Simulation summary

## La₆Pd₁₂PtZn₄ (Amm2), intermediate defect pair
HISS results
electronic DOS in a window of about ±0.4 eV centered on the Fermi energy: 0.313 states/eV per atom

## Al₂NiSr (R3m), silver atom occupying a nickel lattice site (Ag(Ni)), doped with 25% silver
MS-PBEl results
electronic DOS in a window of about ±0.4 eV centered on the Fermi energy: 0.538 states/eV per atom

## fluorite-type PtSn2 (Fm-3m), Sb substituting for Sn, 1 in 16
r²SCAN+SOC results
electronic DOS in a window of about ±0.4 eV centered on the Fermi energy: 0.346 states/eV per atom

## Bi₂CuIn₂ (C2/c), neutral interstitial indium (Inᵢ), supercell of 30 atoms
r²SCAN+SOC results
electronic DOS in a window of about ±0.4 eV centered on the Fermi energy: 0.393 states/eV per atom

## STi (P6̄m2), tellurium atom occupying a sulfur lattice site (Te(S)), 1 of 27 replaced
r²SCAN+SOC results
electronic DOS in a window of about ±0.4 eV centered on the Fermi energy: 0.287 states/eV per atom

## NiPd₄ (R3̄m)
DFT (r2SCAN) results
electronic DOS in a window of about ±0.4 eV centered on the Fermi energy: 0.986 states/eV per atom
spin polarisation near the Fermi level: -35.25 %
largest atomic spin magnetic moment: 1.127 μ_B

## CuAl2-type BCr₂, molybdenum atom occupying a chromium lattice site (Mo(Cr)), 1 of 16 replaced
DFT (r2SCAN) results
electronic DOS in a window of about ±0.4 eV centered on the Fermi energy: 0.748 states/eV per atom

## BiGa₂Sb (I4̄2d)
DFT (LDA) results
electronic DOS in a window of about ±0.4 eV centered on the Fermi energy: 0.072 states/eV per atom

## Cd₄S₄SeSn (Cm), neutral cadmium monovacancy (V(Cd)) (site 4 of 4), supercell of 30 atoms
DFT (PBEsol) results
electronic DOS in a window of about ±0.4 eV centered on the Fermi energy: 0.158 states/eV per atom

## BiCaCu (P31m)
DFT (PBEsol) results
electronic DOS in a window of about ±0.4 eV centered on the Fermi energy: 0.114 states/eV per atom

## Al₅Cu₇Zr (Cm), neutral copper monovacancy (V(Cu)) (site 2 of 3), supercell of 26 atoms
r²SCAN+SOC results
electronic DOS in a window of about ±0.4 eV centered on the Fermi energy: 0.320 states/eV per atom

## AgAuIn₂Te₈ (P1̄)
r²SCAN+SOC results
electronic DOS in a window of about ±0.4 eV centered on the Fermi energy: 0.383 states/eV per atom

## Ba₄PSn (P4/mmm)
optB88-vdW results
electronic DOS in a window of about ±0.4 eV centered on the Fermi energy: 0.564 states/eV per atom

## Yb3Pd4 (R-3), Ta substituting for Yb, 1 in 12
SOGGA results
electronic DOS in a window of about ±0.4 eV centered on the Fermi energy: 0.413 states/eV per atom

## Ir₄NbSi₃Y₂ (P4̄m2)
DFT (PBEsol) results
electronic DOS in a window of about ±0.4 eV centered on the Fermi energy: 0.567 states/eV per atom

## CuO₃Sn (Pmma)
r²SCAN+D3(BJ) results
electronic DOS in a window of about ±0.4 eV centered on the Fermi energy: 0.241 states/eV per atom
spin polarisation near the Fermi level: -93.72 %
largest atomic spin magnetic moment: 0.672 μ_B

## PtTe (R3̄m), molybdenum atom occupying a platinum lattice site (Mo(Pt)), 1 of 14 replaced
DFT (r2SCAN) results
electronic DOS in a window of about ±0.4 eV centered on the Fermi energy: 0.447 states/eV per atom

## Al₃MoN₆Nb₂ (P3m1), neutral aluminum monovacancy (V(Al)) (site 3 of 3), supercell of 48 atoms
DFT (PBEsol) results
electronic DOS in a window of about ±0.4 eV centered on the Fermi energy: 0.465 states/eV per atom

## Al₂CV₃ (P4₁32), nitrogen atom occupying a carbon lattice site (N(C)), 1 of 4 replaced
DFT (LDA) results
electronic DOS in a window of about ±0.4 eV centered on the Fermi energy: 0.559 states/eV per atom

## Ba2AuTe2F2 (P-4m2), neutral Ba vacancy, 28-atom cell
r²SCAN+SOC results
electronic DOS in a window of about ±0.4 eV centered on the Fermi energy: 0.462 states/eV per atom

## La3Ni7Cu2 (C2/m)
vdW-DF results
electronic DOS in a window of about ±0.4 eV centered on the Fermi energy: 0.672 states/eV per atom

## Mg₂Pd (I4₁/amd)
r²SCAN+SOC results
electronic DOS in a window of about ±0.4 eV centered on the Fermi energy: 0.374 states/eV per atom

## Pt₄Se₈Te₂Ti (P3m1)
rVV10 results
electronic DOS in a window of about ±0.4 eV centered on the Fermi energy: 0.411 states/eV per atom
spin polarisation near the Fermi level: 8.70 %
largest atomic spin magnetic moment: 0.173 μ_B

## Ga₃GeNi₄ (R3)
SOGGA results
electronic DOS in a window of about ±0.4 eV centered on the Fermi energy: 0.289 states/eV per atom